According to DFT-PBEsol, Sc₂Ti₂Cu₈InGa₃ (space group I4/mmm) has an E_f of -0.13 eV/atom.
According to r²SCAN+rVV10, Cs₂PbO₂ (space group P1̄) has an E_f of -1.44 eV/atom.
According to DFT-PBEsol, Mg2Ge3O8 (space group P63mc) has an E_f of -2.07 eV/atom.
According to AM05, scandium orthoarsenate (space group P2₁/c) (remark: doubtful: it includes the strain energy of another functional's geometry) has an E_f of -2.10 eV/atom.
At the DFT-r2SCAN level, PdNi5Te6Se2 (space group R3m) shows an E_f of -0.26 eV/atom.
At the DFT-PBEsol level, Ta₂Au (space group Fmmm) shows an E_f of -0.13 eV/atom.
At the DFT (LDA) level, BaCaSb (space group P4/nmm) (remark: doubtful: it includes the strain energy of another functional's geometry) shows an E_f of -0.89 eV/atom.
At the WC level, AlGaSeSTe (space group Cc) shows an E_f of -0.64 eV/atom.